First-principles data

Within r²SCAN, Ge$_{\mathrm{Sb}}$ (site 2 of 2) in In$_4$Sb$_3$Se (I-42m, no. 121) (1-in-12 replacement) is found to have a lattice constant a of 6.524 Å, a lattice constant c of 12.92 Å, a mean distance from the doped site to its 4 nearest neighbours of 2.634 Å and a change in volume per atom of -2.039 %.
In$_4$Ga$_2$P$_3$As$_3$ (P-4m2, no. 115) was studied in r²SCAN, where its lattice constant a equals 4.134 Å and its lattice constant c equals 17.64 Å.
Sc substituting for Zr in HfZrTiPd4As4 (Pm) (1 in 4) was studied in r²SCAN, where its lattice constant a equals 6.497 Å, its lattice constant b equals 3.872 Å, its lattice constant c equals 7.666 Å, its mean distance from the doped site to its 15 nearest neighbours equals 3.063 Å and its change in volume per atom equals -0.138 %.
A nanosheet of MnAsS$_4$ was studied in r²SCAN, where its lattice constant a equals 3.401 Å, its lattice constant b equals 5.952 Å and its height between the outermost atoms equals 2.720 Å.
Within r²SCAN, LaPtGa2Al4 (P4/mmm) is found to have a lattice constant a of 4.286 Å, a lattice constant c of 8.225 Å, a density of 6.390 g/cm³, a mean distance to the nearest neighbour of 2.611 Å and a mean distance from Pt to its 8 nearest neighbours of 2.551 Å.
Within GGA-PBEsol, Ni$_{\mathrm{Co}}$ (site 2 of 2) in Rh$_3$Co$_4$ (I4/mmm, no. 139) (1-in-20 replacement) is found to have a lattice constant a of 2.604 Å, a lattice constant c of 24.55 Å, a mean distance from the doped site to its 12 nearest neighbours of 2.538 Å and a change in volume per atom of 0.034 %.
RuCoRh (Pmm2, no. 25) was studied in GGA-PBEsol, where its lattice constant a equals 2.627 Å, its lattice constant b equals 3.675 Å, its lattice constant c equals 7.754 Å, its density equals 11.66 g/cm³, its mean distance to the nearest neighbour equals 2.491 Å and its mean distance from Rh to its 12 nearest neighbours equals 2.631 Å.
Within r²SCAN, Zn$_{\mathrm{Ga}}$ (5-fold site) in SrPtCuGa$_2$ (P4/nmm, no. 129) (25% Zn-doped) is found to have a lattice constant a of 4.435 Å, a lattice constant c of 9.823 Å, a mean distance from the doped site to its 5 nearest neighbours of 2.499 Å and a change in volume per atom of -0.152 %.